{"formula": "pristine TiN(100)", "case": "surface Ti atom (bonded to 5 N, and to C of the adsorbate; 0.1 Å above the adsorbate-free surface's top heavy atom) beside the adsorbed product of the step AlMe2(OiPr) → AlMe(OiPr)* + Me*, coverage = 0.86/nm2", "xc": "r2SCAN ΔSCF on r2SCAN+rVV10 geometries", "remark": "its lab check passed, but had no case like this; the program warned about the relaxation's electronic state; the product may have lower forms", "Ti 2p3/2 core-level shift with respect to the substrate line [eV]": 0.33, "initial-state component of the Ti 2p3/2 binding energy shift with respect to the substrate line [eV]": 0.36, "Ti 2p3/2 final-state shift vs. the substrate line [eV]": -0.03}
{"formula": "c-indium(III) oxide", "case": "complex formed by Mg incorporated on the In sublattice and Si incorporated on the In sublattice (Mg(In)–Si(In)), charge +1, spin 1/2, on the In site with 6 O at a mean 2.18 Å and the In site with 6 O at a mean 2.19 Å, about C1 symmetry, nucleus: In with 6 O at 2.13 to 2.23 Å, 4.76 Å from the atom with the most spin", "xc": "HSE06", "remark": "a lower, rearranged state exists", "NQCC of ¹¹⁵In [MHz]": 113, "EFG asymmetry parameter η": 0.82, "net unpaired spin inside the atomic Voronoi polyhedron [electrons]": 0.001, "s-orbital spin population in the atom's PAW sphere [electrons]": -0.001, "d-projected spin magnetization within the atom's PAW sphere [electrons]": 0.001}
{"formula": "cubic gallium arsenide", "case": "complex formed by As on the Ga site and a Ga vacancy (As(Ga)–V(Ga)), charge -2, spin 1/2, about Cs symmetry, nucleus: As with 4 As at 2.50 to 2.58 Å, part of the defect, 2.58 Å from the atom with the most spin", "xc": "PBEsol on HSE06 geometries", "remark": "the isotropic part lacks core polarization; in a test radical the isotropic part was over 25% off the all-electron value", "A_iso(⁷⁵As) [MHz]": 1983, "⁷⁵As anisotropic hyperfine constant b (A∥ = a + 2b) [MHz]": 11.8}
{"formula": "an O vacancy with added F near the interface of amorphous HfO2 on amorphous InGaZnO4", "case": "2.0 Å into the amorphous InGaZnO4 from interface 2", "xc": "HSE06", "remark": "one site in one model; shallow levels aren't counted", "q for E_VBM ≤ EF ≤ E_CBM in a-InGaZnO4 [e]": 1}